Al substituting for Co at the Σ11 (113)[1-10] symmetric tilt grain boundary in fluorite CoSi2, 1.07 solute atoms per nm²
functional: RPBE
remark: not checked against measurements
segregation energy at the most favorable site relative to the corresponding bulk CoSi₂ site, negative if segregating: -0.83 eV